Hf6MoAl(100) (I4/mmm, tetragonal), 11.3 Å film / PBEsol / N(E) within ~0.2 eV of EF: 0.913 states/eV per atom
MgCu2Se2 (R-3m, rhombohedral) / r2SCAN+D3(BJ)-ATM / atomic volume: 17.7 Å³ per atom
YTiGe (I4/mmm), (100) surface, 8.0 Å film / r2SCAN+rVV10 / total magnetic moment per atom: 0.63 μB per atom
GdCuGe (P63/mmc, hexagonal) / HSE06 / N(E) within ~0.2 eV of EF: 0.179 states/eV per atom / spin polarization ratio near the Fermi energy: 61.56 % / largest on-site spin moment: 7.106 μB
Bi2OSF2(110) (Pmc21, orthorhombic), 6.9 Å film / HISS+SOC / computed direct band gap: 3.094 eV
Co7Pd4Ni5 (Pmm2) / EAM (force field) / B0: 162 GPa
LaCo2B2 (I4/mmm), (100) surface, 7.1 Å film / r²SCAN / surface energy: 2.35 J/m²
ZrPdHg2 (P4/mmm, tetragonal) / rSCAN (remark: doubtful: it includes the strain energy of another functional's geometry) / ΔE_mix vs. P4/mmm ZrHg and P4/mmm PdHg: 49.31 meV per atom
Zn3SSeTe (Imm2), (100) surface, 10.1 Å film / HSE06 / computed band gap: 2.41 eV
D019 Ni3In, molybdenum atom occupying a nickel lattice site, 1 in 18 / PBEsol / a-axis length: 5.304 Å / length of lattice vector c: 4.202 Å / average bond length at the dopant site (12 nearest neighbors): 2.631 Å / lattice volume change on a per-atom basis: 2.092 %
Fe4SeS5 (C2, monoclinic) / r²SCAN / N(E) within ~0.4 eV of EF: 0.703 states/eV per atom / ΔE_mix vs. R-3c Fe2Se3 and R-3c Fe2S3: 8.841 meV per atom
Y2TiMnGa2B (Cm, monoclinic) / HSE06 / N(E) within ~0.4 eV of EF: 0.382 states/eV per atom / spin polarization ratio near the Fermi energy: 3.23 % / largest on-site spin moment: 3.796 μB / ΔE_mix vs. C2/m Y2Mn2Ga2B and C2/m Y2Ti2Ga2B: -277.0 meV per atom
Ag5Cu4(110) (I4/mmm, tetragonal), 8.0 Å film / r²SCAN (remark: doubtful) / N(E) within ~0.2 eV of EF: 0.313 states/eV per atom
FeSb2(001) (Pnnm, orthorhombic), 4.7 Å film / CHGNet 0.3.0 (machine-learned potential) / surface energy: 0.55 J/m²
ScNbGe(001) (P4/nmm, tetragonal), 14.8 Å film / r²SCAN / average nearest-neighbor distance ⟨dNN⟩: 2.793 Å / distance between the top and bottom atomic planes of the slab: 12.38 Å / closest atom–atom distance: 2.774 Å
Cr3Si-type Mo3Si, nickel atom occupying a silicon lattice site, 1 in 8 / OFR2 / N(E) within ~0.4 eV of EF: 0.498 states/eV per atom